Calculated properties

tetragonal gallium bismuthide (P4/nmm, No. 129) was studied in r2SCAN+rVV10, where its width of the photon-energy range with hyperbolic dispersion equals 0.16 eV and its mean imaginary dielectric constant ε₂ due to interband transitions at wavelengths of 800 to 2500 nm equals 34.
orthorhombic PtPd2Ba6 (Pnnm, No. 58) was studied in DFT-r2SCAN, where its 5p orbital population per Ba atom (occupied states) equals 6.0, its centroid of the occupied Ba 5p PDOS (E_F = 0) equals -14.20 eV, its 4d orbital population per Pd atom (occupied states) equals 9.7, its centroid of the occupied Pd 4d PDOS (E_F = 0) equals -2.75 eV, its 5d orbital population per Pt atom (occupied states) equals 9.5 and its centroid of the occupied Pt 5d PDOS (E_F = 0) equals -2.97 eV.
triclinic C14H6Br2O2 (P-1, No. 2) was studied in r2SCAN+rVV10, where its average Bader volume of C equals 9.7 Å3, its average Bader volume of H equals 5.6 Å3, its average Bader volume of O equals 17.3 Å3 and its average Bader volume of Br equals 34.4 Å3.
Within DFT-r2SCAN, AgBS2O8 (P4/ncc) is found to have a shear modulus of elasticity of 13.3 GPa, an E of 35.8 GPa, a Poisson's ratio (μ) of 0.35, a theoretical density of 3.75 g/cc, a bulk modulus of 38.8 GPa and a universal elastic anisotropy index of 3.6.
Within r2SCAN+rVV10, monoclinic GaBa2GeP (P21/m, No. 11) is found to have a 5p orbital population per Ba atom (occupied states) of 6.0, an occupied Ba 5p band centre relative to the VBM of -13.52 eV, a 4s orbital population per Ga atom (occupied states) of 1.2, an occupied Ga 4s band centre relative to the VBM of -6.78 eV, a 4p orbital population per Ga atom (occupied states) of 2.2 and a 4s orbital population per Ge atom (occupied states) of 1.5.
Within r2SCAN with spin–orbit coupling, ZnSbF5 (Cc) is found to have a valence-band spin-splitting energy of 0.00 meV, a spin splitting Δ_CB of 7 meV and a spin-splitting coefficient α for conduction electrons of 0.18 eV Å.
Within r2SCAN+U, orthorhombic U2KRb2O7 (Cmcm, No. 63) is found to have a net magnetization of 0.08 μ_B/atom.
Within DFT-r2SCAN, tetragonal Al5Co4Cr (P4/mmm, No. 123) is found to have a bulk modulus B_0 of 150 GPa.
Within r2SCAN+rVV10, NiPt2Se6 (C2/m) is found to have a lightness in the CIE L*a*b* color space of 73, an a* (CIELAB colour) of 1, a yellowness (b*) of -3 and a C*_ab of 3.
monoclinic Pt6Ca2As (C2/m, No. 12) was studied in DFT-r2SCAN, where its stiffness matrix element C44 equals 30.4 GPa, its stiffness matrix element C55 equals 47.2 GPa, its stiffness matrix element C66 equals 75.0 GPa, its stiffness matrix element C15 equals 8.1 GPa, its stiffness matrix element C25 equals -2.0 GPa and its stiffness matrix element C35 equals 9.3 GPa.
Within DFT-r2SCAN, tetragonal SnIn4Mg15 (P4/mmm, No. 123) is found to have a reflectivity at 450 nm of 80 %, a reflectivity at 550 nm of 79 %, a reflectivity at 633 nm of 80 % and a reflectivity at 650 nm of 80 %.
Within DFT-r2SCAN, cubic AlRhVTi (F-43m, No. 216) is found to have a bulk modulus B_0 of 173 GPa.